{"compound": "gas-phase dissociative electron attachment e⁻ + SiMeF → SiMe⁻ + F", "method": "ωB97M-V//ωB97X-D3(BJ)", "remark": "not checked against measurements", "thermodynamic threshold energy at 0 K [eV]": 5.68}
{"compound": "gas-phase dissociative ionization e⁻ + MoO2Me → Mo(O)Me⁺ + O + 2 e⁻", "method": "PBE0-D3(BJ)//ωB97X-D3(BJ)", "remark": "not checked against measurements", "thermodynamic threshold energy at 0 K [eV]": 13.89}
{"compound": "negative-ion formation pathway Si(NH2) + e⁻ → NH2⁻ + Si in the gas phase", "method": "r²SCAN-D4//ωB97X-D3(BJ)", "remark": "not checked against measurements", "thermodynamic threshold energy at 0 K [eV]": 3.76}
{"compound": "dissociative attachment process e + Mo(O)H2 → O + MoH2⁻ in the gas phase", "method": "ωB97M-V//ωB97X-D3(BJ)", "remark": "not checked against measurements", "thermodynamic threshold energy at 0 K [eV]": 5.33}